compound	case	observed	functional	EA [eV]
tetragonal chalcocite (copper(I) sulfide)	(001) slab, 7.8-Å-thick slab	Cu2S (P21/c): electron affinity 4.2 eV (p-type)	PBEsol	3.8